Simulation summary

crystal  case  method  remark  segregation energy E_seg (zero: solute substituting in bulk Al3Sc, negative: bound) [eV]
S substituting for Al at the Σ5 (310)[001] symmetric tilt grain boundary in L1_2-Al3Sc  substitutional at the most open Al site, one solute per 1.06 nm²  DFT (r2SCAN)  not checked against measurements  -1.37